When Re4ScTi (space group #216) (fixed ScTiMn4 cell) is calculated with PET-OMat-S (machine-learned potential) (remark: without LO-TO splitting), the highest optical phonon frequency at Γ is 459 cm^-1.

When AuInSb (space group #156) is calculated with SevenNet-l3i5 (machine-learned potential) (remark: without LO-TO splitting), the highest optical phonon frequency at Γ is 114 cm^-1.

We ran PET-MAD-S 1.6 (machine-learned potential) on InTa3 (space group #123) (remark: without LO-TO splitting) and found that its highest optical phonon frequency at Γ is 167 cm^-1.

We ran DFT (PBEsol) on As2K3Na2Rb (space group #156) (remark: without LO-TO splitting) and found that its highest optical phonon frequency at Γ is 160 cm^-1.

We ran DFT (PBEsol) on Al2As3Ga2P (space group #25) (remark: without LO-TO splitting) and found that its highest optical phonon frequency at Γ is 413 cm^-1.

We ran PET-MAD-S 1.6 (machine-learned potential) on AlIr2SrTa (space group #119) (remark: without LO-TO splitting) and found that its highest optical phonon frequency at Γ is 308 cm^-1.

We ran r2SCAN meta-GGA on Al2BaO4 (space group #40) ((001)-plane biaxial strain: +2%, cell clamped out of plane) (remark: without LO-TO splitting) and found that its highest optical phonon frequency at Γ is 910 cm^-1.

We ran DFT (PBEsol) on CuRhTaZn (space group #119) (remark: without LO-TO splitting) and found that its highest optical phonon frequency at Γ is 205 cm^-1.

We ran r2SCAN meta-GGA on AgCuTi4Zr6 (space group #139) (remark: without LO-TO splitting) and found that its highest optical phonon frequency at Γ is 227 cm^-1.

When CdHg5Se2Te4 (space group Cm) (at 2 GPa) is calculated with PET-OMat-S+D3(BJ) (machine-learned potential) (remark: without LO-TO splitting), the highest optical phonon frequency at Γ is 181 cm^-1.

We ran SevenNet-l3i5 (machine-learned potential) on CuGeZn2 (space group #194) (remark: without LO-TO splitting) and found that its highest optical phonon frequency at Γ is 208 cm^-1.

When CaF8Y2 (space group #12) is calculated with SevenNet-0 (machine-learned potential) (remark: without LO-TO splitting), the highest optical phonon frequency at Γ is 504 cm^-1.

When MgRb2Se4Si (space group #121) is calculated with DFT (PBEsol) (remark: without LO-TO splitting), the highest optical phonon frequency at Γ is 409 cm^-1.

When AsHTi (space group #216) is calculated with r2SCAN meta-GGA (remark: without LO-TO splitting), the highest optical phonon frequency at Γ is 322 cm^-1.

When Ru2RhAl3 (space group Cmmm) (on the lattice of Ru2NiAl3) is calculated with r2SCAN meta-GGA (remark: without LO-TO splitting), the highest optical phonon frequency at Γ is 377 cm^-1.

We ran PET-OMAD-S (machine-learned potential) on AuAg (space group P-6m2) (remark: without LO-TO splitting) and found that its highest optical phonon frequency at Γ is 163 cm^-1.

When Ag2BaInMg (space group #119) is calculated with HISS (remark: without LO-TO splitting), the highest optical phonon frequency at Γ is 178 cm^-1.

When Sr2ZnBi2 (space group Cmc21) is calculated with DFT (PBEsol) (remark: without LO-TO splitting), the highest optical phonon frequency at Γ is 152 cm^-1.

We ran r2SCAN+D3(BJ) on O2S2Sb4SeTe (space group #8) (+2% uniaxial deformation along [010], cell otherwise fixed) (remark: without LO-TO splitting) and found that its highest optical phonon frequency at Γ is 587 cm^-1.

When Cd5S2Se3 (space group #160) is calculated with HSE06 hybrid DFT (remark: without LO-TO splitting), the highest optical phonon frequency at Γ is 290 cm^-1.

We ran DFT (PBEsol) on Ga3Pt2 (space group #164) (remark: without LO-TO splitting) and found that its highest optical phonon frequency at Γ is 222 cm^-1.

We ran DFT (PBEsol) on TaTiW3 (space group #107) (remark: without LO-TO splitting) and found that its highest optical phonon frequency at Γ is 283 cm^-1.

When stannite CuZn2InS4 (space group I-42m) (+2.4% uniaxial strain along [110]) is calculated with HSE06 hybrid DFT (remark: without LO-TO splitting), the highest optical phonon frequency at Γ is 332 cm^-1.

We ran r2SCAN meta-GGA on perovskite BiInO3 (space group #33) ((010) biaxial strain, ε = +1%) (remark: without LO-TO splitting) and found that its highest optical phonon frequency at Γ is 588 cm^-1.

When S2Se2SnTi (space group #6) is calculated with rVV10 (remark: without LO-TO splitting), the highest optical phonon frequency at Γ is 321 cm^-1.

We ran DFT (PBEsol) on Ba2In2O5 (space group P4/mmm) (remark: without LO-TO splitting) and found that its highest optical phonon frequency at Γ is 703 cm^-1.

We ran DFT (PBEsol) on GeSi4Sn3 (space group #25) ((010) biaxial strain, ε = +1.6%) (remark: without LO-TO splitting) and found that its highest optical phonon frequency at Γ is 419 cm^-1.

We ran r2SCAN+rVV10 on Br2IIn (space group #12) (remark: without LO-TO splitting) and found that its highest optical phonon frequency at Γ is 163 cm^-1.

When Zn3S2Se (space group P31m) is calculated with r2SCAN meta-GGA (remark: without LO-TO splitting), the highest optical phonon frequency at Γ is 322 cm^-1.

When AlBP2 (space group #31) (uniaxial [100] strain of +0.75%) is calculated with r2SCAN meta-GGA (remark: without LO-TO splitting), the highest optical phonon frequency at Γ is 683 cm^-1.

We ran r2SCAN meta-GGA on AuI3Rb4 (space group #65) (at 2 GPa) (remark: without LO-TO splitting) and found that its highest optical phonon frequency at Γ is 113 cm^-1.

When Hg2Se4TeZn3 (space group #160) ((0001) biaxial strain, ε = +0.5%) is calculated with r2SCAN meta-GGA (remark: without LO-TO splitting), the highest optical phonon frequency at Γ is 228 cm^-1.